compound, symmetry, method, result
trigonal RbBe2F5, P321, r2SCAN+rVV10, min ω_opt(Γ) 26 cm⁻¹; highest Γ-point phonon frequency including LO–TO splitting 1045 cm⁻¹
wurtzite-stannite Cu2CdGeS4, Pmn21, r2SCAN+rVV10, min ω_opt(Γ) 47 cm⁻¹; highest Γ-point phonon frequency including LO–TO splitting 402 cm⁻¹
rhombohedral TlLuTe2, R-3m, r2SCAN+rVV10, min ω_opt(Γ) 43 cm⁻¹; maximum vibrational wavenumber 160 cm⁻¹
orthorhombic CsBiCl2F2, Cmcm, r2SCAN+rVV10, min ω_opt(Γ) -26 cm⁻¹; highest Γ-point phonon frequency including LO–TO splitting 560 cm⁻¹